We ran r2SCAN+rVV10 on the etch step (*Ge)2(*GeH)Ge(OCH3) + HF(g) → (*Ge)2GeF(OCH3) + *GeH2 (HF breaking the Ge-Ge dimer bond) on dimerized Ge(100)-(2×1) with one terminal Ge-H bond per dimer atom (A_cell = 1.28 nm²) and found that its change Δp in the outward component of the cell's electric dipole moment from the starting surface to the activated complex is -0.03 e Å, its Hirshfeld (stockholder) charge of the reacting fluorine atom in the activated complex is -0.16 e, its Hirshfeld (stockholder) charge of the reacting hydrogen atom in the activated complex is 0.07 e and its change in outward dipole moment per cell from the initial surface to the adsorbed products is 0.00 e Å. When the etch step (*Ge)(*Si)GeF2 + F2(g) → (*Si)GeF3 + *GeF (F2 breaking the Ge-Ge back bond; once the site has reacted with 1 F2) on F/Si0.5Ge0.5(100)-(2×1) at a coverage of one F on each dimer atom (reactive Ge, pre-reaction bond lengths F 1.72, F 1.78, Si 2.40, Ge 2.43 Å, 2.43 Å bond broken, 1.22 nm² supercell) is calculated with r2SCAN+rVV10 (remark: one random arrangement of the alloy), the Δμ per cell along the outward normal (final minus initial surface, any gaseous product removed) is -0.11 e Å. We ran r2SCAN+rVV10 on the reaction O-H* + SiMeCl3 → O-SiMeCl2* + HCl (first ligand exchange) on hydroxylated HfO2(-111) of the monoclinic phase, with 2.3 terminal and 2.3 bridging OH groups per nm² (A_cell = 1.31 nm²) and found that its Δμz per cell (z outward, surface after the step minus surface before, any gaseous product removed) is -0.07 e Å.